Computed values

compound, system, method, remark, result
a-In-Ga-O (cation ratio In:Ga = 1:5), "Ga atom (bonded to 4 O at 1.83 to 1.89 Å) (the 3rd highest in coupling of 3 such), defect-free, quenched sample 1", r2SCAN with semicore states, such values missed their lab check; a learned potential made the glass, ⁷¹Ga quadrupole coupling C_Q (eQV_zz/h) -13.6 MHz
low-density a-InGaZnO4 model with ρ = 5.24 g·cm⁻³, "Ga atom (bonded to 4 O; 3.40 Å from the defect) at an O vacancy holding one H (charge -1; as H on metal; the missing O was bonded to 2 In and 2 Zn; nearest metals In at 1.7 Å, Zn at 1.8 Å, In at 2.1 Å, Zn at 2.3 Å and Ga at 3.4 Å)", r2SCAN, "such values missed their lab check; a learned potential made the glass; it may ionize in a larger cell; metals trap two of the electrons, and in HSE06 such forms are almost never as stable as charge +1", ⁷¹Ga quadrupole coupling C_Q (eQV_zz/h) 24.1 MHz; electric-field-gradient (EFG) asymmetry η 0.19
amorphous In-Ga-Zn oxide (In:Ga:Zn = 1:4:1), "Ga atom (bonded to 5 O; 3.36 Å from the defect) at interstitial H (charge -1; as H on metal; nearest metals Ga at 1.5 Å, Zn at 1.7 Å, Ga at 2.9 Å, Ga at 3.3 Å and Ga at 3.4 Å)", HSE06 on r2SCAN geometries, such values missed their lab check; a learned potential made the glass; usually not the lowest form at this charge, ⁷¹Ga quadrupole coupling C_Q (eQV_zz/h) 12.2 MHz
amorphous In-Ga-Zn oxide (In:Ga:Zn = 4:1:1), "Ga atom (bonded to 4 O; 3.72 Å from the defect) at an O vacancy (charge +2; the missing O was bonded to 3 In and 1 Zn; nearest metals In at 2.4 Å, In at 2.4 Å, In at 2.5 Å, Zn at 2.5 Å and Zn at 3.2 Å)", LAK on r2SCAN geometries, such values missed their lab check; a learned potential made the glass, ⁷¹Ga quadrupole coupling C_Q (eQV_zz/h) -19.5 MHz
amorphous In-Ga-Zn oxide (In:Ga:Zn = 3:1:2), "Ga atom (bonded to 4 O at 1.80 to 1.89 Å), defect-free, quenched sample 7", r2SCAN with semicore states, such values missed their lab check; a learned potential made the glass, ⁷¹Ga quadrupole coupling C_Q (eQV_zz/h) 5.5 MHz
a-Ga-Zn-O (cation ratio Ga:Zn = 5:1), "Ga atom (neighbours O at 1.82, 1.85 and 1.87 Å; H at 1.55 Å; nearest metal Ga at 3.10 Å; 1.55 Å from the defect) at an O vacancy holding two H (charge 0; as two H on metals; the missing O was bonded to 2 Ga and 2 Zn; nearest metals Zn at 1.8 Å, Ga at 2.0 Å, Ga at 2.1 Å, Zn at 2.3 Å and Ga at 3.3 Å)", r2SCAN, such values missed their lab check; a learned potential made the glass, ⁷¹Ga quadrupole coupling C_Q (eQV_zz/h) 26.2 MHz; electric-field-gradient (EFG) asymmetry η 0.50
amorphous 1:3:2 indium-gallium-zinc oxide, "Ga atom (bonded to 4 O at 1.79 to 1.89 Å), defect-free, quenched sample 7", LAK on r2SCAN geometries, such values missed their lab check; a learned potential made the glass, ⁷¹Ga quadrupole coupling C_Q (eQV_zz/h) -24.9 MHz
amorphous Ga2O3, "Ga atom (bonded to 5 O; 3.82 Å from the defect) at an O vacancy (charge +2; the missing O was bonded to 3 Ga; nearest metals Ga at 2.4 Å, Ga at 2.5 Å, Ga at 2.6 Å, Ga at 3.5 Å and Ga at 3.5 Å)", r2SCAN, such values missed their lab check; a learned potential made the glass; includes a lasting rearrangement of the glass, ⁷¹Ga quadrupole coupling C_Q (eQV_zz/h) -14.8 MHz; electric-field-gradient (EFG) asymmetry η 0.51
a-In-Ga-O (cation ratio In:Ga = 2:1), "Ga atom (bonded to 4 O; 3.80 Å from the defect) at an O vacancy holding two H (charge 0; as two H on metals; the missing O was bonded to 3 In and 1 Ga; nearest metals Ga at 1.9 Å, In at 2.2 Å, In at 2.3 Å, In at 2.5 Å and In at 3.4 Å)", r2SCAN, such values missed their lab check; a learned potential made the glass, ⁷¹Ga quadrupole coupling C_Q (eQV_zz/h) 19.6 MHz; electric-field-gradient (EFG) asymmetry η 0.34
amorphous 2:2:1 indium-gallium-zinc oxide, "Ga atom (bonded to 4 O; 3.46 Å from the defect) at interstitial H (charge +1; as a hydroxyl; nearest metals Zn at 2.4 Å, In at 2.4 Å, Zn at 2.6 Å, Ga at 2.7 Å and Zn at 2.9 Å)", r2SCAN, such values missed their lab check; a learned potential made the glass, ⁷¹Ga quadrupole coupling C_Q (eQV_zz/h) 20.2 MHz; electric-field-gradient (EFG) asymmetry η 0.60
a-In-Ga-O (cation ratio In:Ga = 1:1), "Ga atom (bonded to 5 O; 3.86 Å from the defect) at an O vacancy (charge 0; the missing O was bonded to 3 In; nearest metals In at 1.7 Å, In at 1.9 Å, In at 2.6 Å, Ga at 3.4 Å and Ga at 3.5 Å)", HSE06 on r2SCAN geometries, such values missed their lab check; a learned potential made the glass, ⁷¹Ga quadrupole coupling C_Q (eQV_zz/h) 19.4 MHz
amorphous 1:3:6 indium-gallium-zinc oxide, "Ga atom (with a share of the trapped electrons; neighbours O at 1.86, 1.89 and 1.90 Å; nearest metal Ga at 2.51 Å; 1.67 Å from the defect) at an O vacancy (charge 0; the missing O was bonded to 1 In, 2 Ga and 1 Zn; nearest metals Ga at 1.7 Å, Ga at 1.7 Å, Zn at 1.8 Å, In at 2.7 Å and Ga at 3.2 Å)", r2SCAN, such values missed their lab check; a learned potential made the glass, ⁷¹Ga quadrupole coupling C_Q (eQV_zz/h) -10.4 MHz; electric-field-gradient (EFG) asymmetry η 0.62